Computed values

Crystal; System; Method; Remark; Quadrupole coupling C_Q of ¹¹⁵In [MHz]
amorphous InGaZnO4; "In atom (bonded to 5 O; to 4 O without the defect; 3.84 Å from the defect) at an O vacancy holding two H (charge 0; as two H on metals; the missing O was bonded to 3 In and 1 Zn; nearest metals Zn at 1.9 Å, In at 2.2 Å, In at 2.2 Å, In at 2.3 Å and Zn at 3.0 Å)"; LAK on r2SCAN geometries; "such values missed their lab check, which had only other elements; a learned potential made the glass; the sign means little, as η is near 1"; -264